Simulation summary

IrPtNi2Al4 [C2/m, no. 12] by r2SCAN (remark: doubtful: the k-mesh, or the interpolation on it, may be too coarse) → a 7.248 Å, unit cell dimension b 4.176 Å, unit-cell edge length c 7.279 Å